We ran r2SCAN+rVV10 with HSE06 band edges on Au(111) [Fm-3m] deposited on AlGaN2(010) [Pmc21] [wurtzite (10-10)] (remark: this method failed a lab check: a barrier's change between two metals on one substrate) and found that its n-SBH is 2.28 eV and its p-SBH is 2.11 eV.
When TiGe2(010) [Fddd] deposited on ZrS3(001) [P21/m] is calculated with r2SCAN+rVV10 with HSE06 band edges (remark: this method failed a lab check: a barrier's change between two metals on one substrate), the n-SBH is 0.173 eV and the p-SBH is 1.79 eV.
We ran a dielectric-dependent hybrid with spin–orbit coupling on the junction between SrZr0.75Sn0.25O3 and Ba0.5Ca0.5Zr0.25Hf0.75O3 on a (001) SrZr0.75Sn0.25O3 substrate and found that its valence band lineup (SrZr0.75Sn0.25O3 measured from Ba0.5Ca0.5Zr0.25Hf0.75O3) is -0.0267 eV, its calculated E_g(SrZr0.75Sn0.25O3) is 6.24 eV and its calculated E_g(Ba0.5Ca0.5Zr0.25Hf0.75O3) is 5.91 eV.
When R-3c Ga2O3(01-12) on R-3 MgTiO3(01-12), fit 2 is calculated with r2SCAN+rVV10 with HSE06 band edges, the valence band lineup (Ga2O3 measured from MgTiO3) is 0.210 eV and the conduction band lineup (Ga2O3 measured from MgTiO3) is -0.422 eV.
We ran r2SCAN+rVV10 with HSE06 band edges on Pnnm CaCl2(010) on F-43m GaAs(100) and found that its valence band lineup (CaCl2 measured from GaAs) is -3.66 eV and its conduction band lineup (CaCl2 measured from GaAs) is 2.08 eV.
When a Cs2O(0001) [R-3m]/InSe(0001) [R3m] junction is calculated with r2SCAN+rVV10 with HSE06 band edges, the valence band lineup (Cs2O measured from InSe) is 1.04 eV and the conduction band lineup (Cs2O measured from InSe) is 2.19 eV.
When the junction between In0.9375Al0.0625As0.6875Sb0.3125 and In0.125Ga0.875As0.1875Sb0.8125 on a (110) In0.25Ga0.75Sb substrate is calculated with HSE06 with spin–orbit coupling (remark: a layer has next to no gap), the conduction band lineup (In0.125Ga0.875As0.1875Sb0.8125 measured from In0.9375Al0.0625As0.6875Sb0.3125) is 0.293 eV, the valence band lineup (In0.9375Al0.0625As0.6875Sb0.3125 measured from In0.125Ga0.875As0.1875Sb0.8125) is -0.327 eV, the calculated E_g(In0.9375Al0.0625As0.6875Sb0.3125) is 0.0825 eV and the calculated E_g(In0.125Ga0.875As0.1875Sb0.8125) is 0.0479 eV.
When Cmcm ScSi(111) on Fm-3m Cu(110), fit 4 is calculated with r2SCAN+rVV10, the work of separation (WoS) is 2.65 J/m2, the d_min (film–substrate) is 2.26 Å and the Φ(ScSi) − Φ(Cu) is -0.385 eV.
When the (102) surface of ThNiAs2 [P4/nmm] is calculated with r2SCAN, the work function is 3.75 eV.
We ran r2SCAN+rVV10 with HSE06 band edges on Ni5Ge3(100) [C2] deposited on InSe(0001) [P63/mmc] (remark: this method failed a lab check: a barrier's change between two metals on one substrate) and found that its n-SBH is 0.448 eV and its p-SBH is 0.674 eV.
When Zr(10-11) [P63/mmc] deposited on Ba2ZnO3(001) [C2/c], fit 3 is calculated with r2SCAN+rVV10 with HSE06 band edges (remark: this method failed a lab check: a barrier's change between two metals on one substrate), the n-SBH is 1.08 eV and the p-SBH is 3.39 eV.
When TiB(001) [Pnma] deposited on RbIO3(11-20) [R3m] is calculated with r2SCAN+rVV10 with HSE06 band edges (remark: this method failed a lab check: a barrier's change between two metals on one substrate), the n-SBH is 1.26 eV and the p-SBH is 2.33 eV.
We ran r2SCAN+rVV10 with HSE06 band edges on a Ba4As2O(001) [I4/mmm]/SrO(100) [Fm-3m] junction and found that its valence band lineup (Ba4As2O measured from SrO) is 2.28 eV and its conduction band lineup (Ba4As2O measured from SrO) is -1.36 eV.
When TaN(110)/1L-ZrS3 is calculated with r2SCAN+rVV10 with HSE06 band edges (remark: the sheet didn't stay whole; this method failed a lab check: a barrier's change between two contacts, against spectra), the n-SBH is -0.426 eV and the p-SBH is 2.45 eV.
We ran r2SCAN+rVV10 with HSE06 band edges on a RuSb2(010) [Pnnm]/CuInSe2(101) [I-42d] junction and found that its valence band lineup (RuSb2 measured from CuInSe2) is 0.184 eV and its conduction band lineup (RuSb2 measured from CuInSe2) is -0.0356 eV.
We ran r2SCAN+rVV10 with HSE06 band edges on ScRh3(100) [Pm-3m] deposited on NaYS2(10-14) [R-3m] (remark: this method failed a lab check: a barrier's change between two metals on one substrate) and found that its n-SBH is 0.387 eV and its p-SBH is 2.79 eV.